DFT results

| Formula | Symmetry | Method | Result |
|---|---|---|---|
| LuZnFeO4 | R3m | DFT-HSE06 | theoretical smallest valence-to-conduction band separation at the same k-point 3.17 eV; theoretical density 7.01 g/cm3; formation energy ΔEcp relative to the most competing phases 28 meV/atom |
| Ca2BiF | Cmcm | DFT-HSE06 | theoretical smallest valence-to-conduction band separation at the same k-point 1.06 eV; bandgap calculated with spin–orbit coupling (SOC) 0.75 eV |
| Bi2O2Te | I4/mmm | DFT-r2SCAN | theoretical smallest valence-to-conduction band separation at the same k-point 1.42 eV |
| Ba3Zr2O7 | I4/mmm | DFT-HSE06 | theoretical smallest valence-to-conduction band separation at the same k-point 4.87 eV; theoretical density 6.13 g/cm3; formation energy ΔEcp relative to the most competing phases -1 meV/atom |